DFT results

Crystal  Symmetry  System  Theory  Volume per atom [A^3/atom]
MgBe2Zn2S5  R3m  -3% biaxial strain in the (10-10) plane  GGA-PBEsol  17.2
Ag₅Cu₂  I4/mmm  -  r²SCAN  15.6